With r²SCAN+rVV10, we obtain for chalcopyrite InAlAs2 (space group I-42d) a specific heat capacity at 300 K of 0.314 kJ/(kg K).
With DFT (r2SCAN), we obtain for Gd3InO6 (space group R-3) a specific heat capacity at 300 K of 0.306 kJ/(kg K).
With r²SCAN+rVV10, we obtain for HgCd3Te4 (space group P-43m) a specific heat capacity at 300 K of 0.186 kJ/(kg K).
With DFT (r2SCAN), we obtain for ZnSc2O4 spinel a specific heat capacity at 300 K of 0.623 kJ/(kg K).